DFT results

NaAgB2C2 (P-3m1) by PET-OMat-S (machine-learned potential) (remark: without LO-TO splitting) => highest Γ-point phonon frequency 1015 1/cm
ScBa2NbO6 (P4/mmm, tetragonal), -0.8% (001) biaxial strain by MACE-MPA-0 (machine-learned potential) => E(ε) − E(0) 1.828 meV per atom, mean in-plane stress (negative in compression) -2.554 GPa
BaCa2PAs (P4mm, tetragonal), +0.8% (100) biaxial strain by SevenNet-l3i5 (machine-learned potential) => E(ε) − E(0) 0.699 meV per atom, mean in-plane stress (negative in compression) 0.376 GPa
GeSc4Te7 (P-3m1), +1.6% biaxial strain in the (0001) plane, other dimensions held by HSEsol => calculated lowest direct bandgap 1.758 eV
GeSiCSn (P3m1, trigonal), +0.8% (0001) biaxial strain by HSE (remark: doubtful: it includes the strain energy of another functional's geometry) => E(ε) − E(0) 4.981 meV per atom
PbMgSSe (P-6m2, hexagonal) by MS2 (remark: doubtful) => average electron effective mass 0.49 m₀
TaInPCl, freestanding sheet by HSE03 (remark: doubtful: the step to a band edge, which was taken from another method's bands, may not hold here) => electron work function 4.30 eV
Lu2Ni12P7 (P-6), +4.5% biaxial strain in the (0001) plane by PET-OMAD-S (machine-learned potential) => E(ε) − E(0) 34.08 meV per atom, mean in-plane stress (negative in compression) 9.588 GPa